Simulation summary

When conduction electrons in rhombohedral Sn₃(PO₄)F₃ [R3] is calculated with r²SCAN + spin-orbit coupling, the thermopower at 600 K for a doping level of 1e+18 cm⁻³ is -762 μV K⁻¹, the thermopower at 600 K for a doping level of 1e+19 cm⁻³ is -563 μV K⁻¹, the thermopower at 600 K for a doping level of 1e+20 cm⁻³ is -365 μV K⁻¹ and the thermopower at 600 K for a doping level of 1e+21 cm⁻³ is -172 μV K⁻¹.